Formula	Symmetry	System	Theory	Result
Hg2Pd5Sn	P4/mmm	-	PBEsol	computed E_gap 0.00 eV
thorianite (thorium dioxide)	-	(111) facet	r2SCAN	ionization potential (IP) 6.16 eV
sodium antimony disulfide	P1	-	r2SCAN	bulk modulus B 22 GPa
AgInLiSe4Tl	I-4	-	an optimally tuned hybrid with spin-orbit coupling	computed E_gap 1.40 eV